Computed values

## pre-reactive complex for the oxidative addition reaction Ru(C6H6) + PH3 → RuH(C6H6)(PH2) in the gas phase, total spin 1
r2SCAN-D4//ωB97X-D3(BJ) (ωB97X-V for some structures) results
remark: not checked against measurements
enthalpy at 298 K with respect to the infinitely separated reactants: -173.6 kJ mol⁻¹

## fluorinated monoclinic HfO2(-111), with 18.3 F per nm², reaction Hf* + F* + Zn(C2H5)2(g) → Hf(C2H5)* + ZnF(C2H5)(g) at a top Hf atom (originally bonded to 6 F; already out on the surface, 6.3 Å from its lattice site), in a rebuilt form of the surface, 1.31 nm² cell
rev-vdW-DF2//r2SCAN+rVV10 results
remark: not checked against measurements; the surface has many rebuilt forms, and lower ones may exist; the surface is metastable, as it has a lower form
energy change on ligand uptake: 1.06 eV

## normal spinel MgAl2O4, Sr_{Al} center, under the most favourable growth conditions for the dopant, Δμ_Sr = -5.3 eV and Δμ_Al = -6.77 eV relative to the elemental phases
r2SCAN with HSE06 band edges results
remark: not converged with the cell's size; not checked against measurements
defect formation energy ΔHD,q (q = -1, EF = EV): 6.76 eV
defect formation energy E^f for a mid-gap Fermi level: 3.17 eV

## a-InGaZnO4 obtained at a quenching rate of 270 K ps⁻¹, O atom (neighbours Ga at 1.82 Å (which has 4 O), Zn at 1.95 Å (4 O), In at 2.09 Å (3 O); 2.6 Å from the defect) at an O vacancy (charge 0; the missing O was bonded to 1 In and 3 Zn; nearest metals In at 1.4 Å, Zn at 1.7 Å, Zn at 2.1 Å, Zn at 2.4 Å and Ga at 3.7 Å), convolved with a 1 eV broadening function, energies calibrated on the observed peak of ZnO
r2SCAN with a full core hole results
remark: such values missed their lab check; a learned potential made the glass
onset energy of the oxygen K-edge NEXAFS spectrum at the 0.25 Mb level: 531.84 eV
O K-edge absorption centroid position in the 528–548 eV window: 538.66 eV
E_peak (O K-edge XAS, peak 1 of 2): 535.0 eV
O K-edge photoabsorption peak location (no. 2 of 2): 546.7 eV

## diamond cubic Si (Fd-3m), S on Si's site next to interstitial O, in its lowest form at each charge
DFT (r2SCAN) results
relaxation volume in charge state +2 with the Fermi level at the valence band maximum: 11.2 Å³
relaxation volume at charge +2, Fermi level at the bottom of the conduction band: 5.5 Å³
lowest (most negative or least positive) strain derivative of the formation energy among defect orientations, (001) biaxial tension, charge state +2, Fermi level at the valence band maximum: -87 meV/%
max. slope of formation energy vs. (001) biaxial tensile strain across orientational variants of the defect, q = +2, EF = VBM: -82 meV/%
lowest slope of formation energy vs. tensile strain among defect orientations, uniaxial stress along [110], charge +2, Fermi level at the valence band maximum: -93 meV/%
maximum strain derivative of the defect formation energy over orientations, uniaxial tension along [110], charge state +2, Fermi level at the VBM: 11 meV/%

## otherwise clean Si(001)-2×1, reaction I* + H* → HI(g) (recombinative desorption) at facing atoms of two dimer rows (Si-I and Ge-H), 2.36 nm² cell
HSE06-D3(BJ)//r2SCAN+rVV10 results
remark: r2SCAN+rVV10 missed its lab check on barriers; a state with two lone dangling bonds may have a lower, spin-polarized form; no saddle was found
forward activation energy: 2.40 eV

## w-AlN, Re_{Al} center, spin magnetic moments of 1 and 0 μB in charge states -1 and -2, respectively, metastable in charge state -1
HISS results
remark: a lower electronic state was found; this method missed its lab check
(-/2-) level relative to the valence band maximum: 5.23 eV
(-/2-) level's depth below the conduction band minimum: 1.39 eV

## polar orthorhombic ZrO2 (space group 29) with a cation-site Ce fraction of 12.5%, ε = 0% (biaxial), (111) film, Zr28Ce4O64 SQS supercell, uniform P reversal, oxygen moving across the cation planes via a Pbcm structure
DFT-LDA results
remark: not checked against measurements
polarization switching barrier: 139.2 meV per formula unit
energy of the polarization-reversed state with respect to the starting state, for a fixed dopant arrangement: -0.2 meV per formula unit
spontaneous polarization Ps (half the switched charge along c): 71.7 μC/cm²

## amorphous In-Zn oxide (In:Zn = 1:3), Zn atom (bonded to 4 O; 3.80 Å from the defect) at an O vacancy holding one H (charge -1; as H on metal; the missing O was bonded to 1 In and 3 Zn; nearest metals Zn at 1.5 Å, Zn at 1.9 Å, In at 2.2 Å, Zn at 2.7 Å and Zn at 2.9 Å)
DFT (r2SCAN) results
remark: such values missed their lab check; a learned potential made the glass; it may ionize in a larger cell; metals trap two of the electrons, and in HSE06 such forms are almost never as stable as charge +1
zinc-67 quadrupolar coupling C_Q: -15.6 MHz
asymmetry parameter η of the electric field gradient tensor: 0.71

## α-quartz-type SiO2(10-10) with a vicinal silanol density of 7.6 per nm², Cl atom (bonded to Hf; 2.3 Å above the adsorbate-free surface's top heavy atom; one of 3 alike) of intact adsorbed HfCl4, adsorption density 0.76 nm⁻²
r2SCAN+rVV10 results
length of the Cl–Hf bond: 2.32 Å

## reaction Co(iPr-dad)2* → Co(CH3CH(CH3)NCHCNCH(CH3)CH3)(iPr-dad)* + H* on Co/Si-terminated CoSi(100) precovered with 0.6 iPr-dad per nm², 1.56 nm² cell, iPr-dad: 1,4-diisopropyl-1,4-diazabutadiene
harmonic transition-state theory on RPBE//rev-vdW-DF2 results
remark: any barrier to entering the layer is left out; may be too fast, as any rise to the separated fragments isn't counted
log10(sr) at 300 °C, with sr the reactive sticking coefficient without blocking by the layer: -21.3

## gas-phase ligand exchange Ir(Me-amd)(CO)2 + AlCl3 → IrCl(CO)2 + Al(Me-amd)Cl2, Me-amd: N,N'-dimethylacetamidinate
r2SCAN-D4//ωB97X-D3(BJ) results
remark: not checked against measurements
ΔrH(298 K): -7.0 kJ mol⁻¹

## SiN(C(CH3)(NCH3))(CH3) fragment on Co–Si-terminated CoSi2 (110)
RPBE//rev-vdW-DF2 results
remark: the same calculation in rev-vdW-DF2 missed its lab check
energy of formation from CH4(g), NH3(g), SiH4(g) and H2(g): 4.19 eV

## cubic RuSi (Pm-3m), vacancy-assisted Ag migration, Ru-substitutional, in a pair with V_Ru, rich limits at Δμi = 0 or zero vacancy formation energy, whichever is reached first, without other compounds
DFT (r2SCAN) results
remark: this method missed its lab check; may not be converged with the cell's size; an upper bound; diffusion in real samples may be far faster
activation energy of diffusion with equilibrium vacancies, Ru-rich: 4.47 eV
activation energy of diffusion with equilibrium vacancies, Si-rich: 4.20 eV

## first transition state in the aqueous cleavage of the Si-H bond of Si(OH)-H on an edge of a ten-atom cage cut from silicon and capped with H, as on a (100) face (a cluster model of silicon) by OH⁻ with N(CH3)4⁺, 3 further explicit waters, etchant at 1 mol/L, its parts already together, associative path; at this point: Si-O forms
ωB97M-V/SMD//B3LYP-D4 results
Wiberg bond order between the central Si and the leaving H: 0.85
IAO net charge q(Si) of the central atom: 0.76 e
IAO-derived partial atomic charge on the H being displaced: -0.20 e
Wiberg index for the partially formed Si-O bond: 0.13

## amorphous Ta2O5 with 4.7 OH per nm², Cl atom (bonded to Ta of the surface) of reacted SiH2Cl2 (split into ClH2Si (on O) and Cl (on Ta)), coverage 0.79 per nm²
PBEsol ΔSCF on r2SCAN+rVV10 geometries results
remark: not checked against measurements; one small patch, and a learned potential made the glass; the surface is metastable, as it has a lower form; other products may be lower
Cl 2p3/2 XPS chemical shift referenced to the Cl atom bonded to Si in the free SiH2Cl2 molecule: -3.85 eV